formula	space group	case	theory	remark	result
tetragonal CoNi5Cu4	P4/mmm	uniaxial [100] strain of -2.4%, laterally clamped	r2SCAN	-	max. atomic spin moment ms 1.923 μB
tetragonal Mg4LaGa3	P4/mmm	-	optB86b-vdW	-	calculated bandgap 0.00 eV
orthorhombic LaGaSbBi	C2221	-	revTPSS	doubtful: it includes the strain energy of another functional's geometry	enthalpy of formation -0.69 eV atom⁻¹
tetragonal Fe4Co2PdNi	P4mm	at 2 gigapascals	PBEsol	-	net spin moment 1.91 μ_B/atom